First-principles data

With CCSD(T)//ωB97X-D3(BJ), we obtain for the gas-phase ion-pair formation e⁻ + AlMe2Ph → AlMePh⁺ + CH3⁻ + e⁻ (remark: not checked against measurements) a minimum energy thermochemically required for the reaction at 0 K of 9.63 eV.
Calculations on the (P_C + V_C) complex in 4H-SiC (4H polytype, charge +2, spin 1/2, on the quasi-cubic site of C and the quasi-cubic site of C, about C1 symmetry, nucleus: P with 4 Si at 2.16 to 2.21 Å, part of the defect, 3.56 Å from the atom with the most spin) with HSE06 yield a net spin within the atom's Voronoi cell of 0.005 electrons, an integrated p spin density inside the atomic PAW sphere of 0.005 electrons and a Nd↑ − Nd↓ in the atom's PAW sphere of -0.001 electrons.
With r2SCAN ΔSCF on r2SCAN+rVV10 geometries, we obtain for an O atom (bonded to C and Nb; one of 5 alike) of intact adsorbed Nb(OEt)5 on (101) surface of α-cristobalite SiO₂ with a single-silanol density of 4.9 nm⁻² (adsorption density 0.61 nm⁻²) (remark: not checked against measurements) a core-level O 1s binding-energy shift (relative to O bonded to C and Nb in gaseous Nb(OEt)5) of -0.33 eV, an initial-state part of the O 1s shift (relative to O bonded to C and Nb in gaseous Nb(OEt)5) of 0.21 eV and a final-state (screening) part of the O 1s shift (relative to O bonded to C and Nb in gaseous Nb(OEt)5) of -0.54 eV.
Calculations on a Cl atom (bonded to Si, and to Ti of the surface) of intact adsorbed SiMe3Cl on bare C54-TiSi2(001) (coverage 0.64 per nm²) with r2SCAN on r2SCAN+rVV10 geometries (remark: the thin slab distorts; the surface is metastable, as it has a lower form; at best metastable, as a reacted form is lower) yield a ground-state partial charge on Cl from Bader analysis of -0.79 e, a q_Bader(Cl) with the core hole (hole charge included) of -0.14 e and an extra electrons in the adsorbate's Bader volumes with the core hole relative to the ground state (overestimate of charge transfer) of 0.37.